* free-standing (010) slab of polar orthorhombic (Pca21) HfO2 with 6 cation layers, polar along c, each face carrying 2 H2O per 26 Å² surface cell: HSE06 on r²SCAN+rVV10 geometries (remark: not checked against measurements; sensitive to the arrangement of H; the k-mesh can miss a band edge) electron affinity from the bulk CBM, averaged over both surfaces 1.88 eV
* free-standing (011) slab of polar orthorhombic (Pca21) ZrO2 with 6 cation layers, P along c, adsorption of 1 OH⁻ on the P+ surface and 1 H⁺ on the P− surface per 38 Å²: HSE06 on r²SCAN+rVV10 geometries (remark: not checked against measurements; sensitive to the arrangement of H; the k-mesh can miss a band edge) depth of the bulk conduction band minimum below the vacuum level of the positive polar face 2.53 eV, E_vac − E_CBM(bulk) at the negative polar face 1.36 eV
* 8-cation-layer α-Al2O3(0001) slab (corundum, R-3c) in vacuum, Miller indices referred to a 4.8 × 4.8 × 13.0 Å cell, NH substituted for O, 1 per 20 Å² surface cell on each side: r²SCAN+rVV10 (remark: not checked against measurements; sensitive to the arrangement of H; the k-mesh can miss a band edge) electron affinity from the bulk CBM, averaged over both surfaces -0.82 eV
* substrate-free ultrathin film of anatase-type TiO2 (parent space group I41/amd, (101) orientation, 3 cation layers), clean slab: one-shot HSE06 on r²SCAN+rVV10 orbitals and geometries (remark: not checked against measurements; one-shot gaps come out too wide in this compound; the k-mesh can miss a band edge) electron affinity from the bulk CBM, averaged over both surfaces 4.40 eV
* free-standing (101) slab of polar orthorhombic (Pca21) Hf0.5Zr0.5O2 with 8 cation layers, polar axis c, Hf and Zr in alternate planes, with 1 × (O replaced by N on the positive face and H⁺ added on the negative face) per 37 Å² cell: HSE06 on r²SCAN+rVV10 geometries (remark: not checked against measurements; sensitive to the arrangement of H; the k-mesh can miss a band edge) depth of the bulk conduction band minimum below the vacuum level of the positive polar face 1.51 eV, E_vac − E_CBM(bulk) at the negative polar face 1.05 eV
* free-standing (110) film of 11 cation layers cut from zinc blende (F-43m) GaN, 4.5 x 4.5 x 4.5 Å reference cell for hkl, uncovered surfaces: r²SCAN+rVV10 (remark: not checked against measurements; the k-mesh can miss a band edge) electron affinity from the bulk CBM, averaged over both surfaces 4.04 eV
* freestanding (110)-oriented film of rocksalt MgO (Fm-3m, 10 cation layers thick), 2×2 cell, with 1 × (O replaced by 2 F) on each face per 50 Å² cell: r²SCAN+rVV10 (remark: not checked against measurements; the k-mesh can miss a band edge) electron affinity from the bulk CBM, averaged over both surfaces 1.02 eV
* freestanding GeO2 thin film with (001) surfaces and 10 cation layers derived from the orthorhombic α-PbO2-type structure (Pbcn), 4.3 x 5.3 x 4.8 Å reference cell for hkl, uncovered surfaces: one-shot HSE06 on r²SCAN+rVV10 orbitals and geometries (remark: not checked against measurements; the k-mesh can miss a band edge) electron affinity from the bulk CBM, averaged over both surfaces 5.02 eV